First-principles data

α-cristobalite SiO2(101) with 4.9 NH2 per nm², band of the rock of NH2 bonded to Si (mixed with the motion of the slab's own bonds; 7 modes per cell) at the reacting site before the step N-H* + HfCl4 → N-HfCl3* + HCl, 1.6 nm² cell
functional: rev-vdW-DF2
remark: such values missed their lab check in r2SCAN+rVV10; one of several forms of this termination
harmonic vibrational frequency (intensity-weighted average): 907 1/cm